{"formula": "FeCoNi₂", "sg": "P3̄m1, no. 164", "case": "(112̄0)-oriented surface, 7.4 Å film", "xc": "PET-OMat-S (machine-learned potential)", "specific surface energy [J m-2]": 2.4}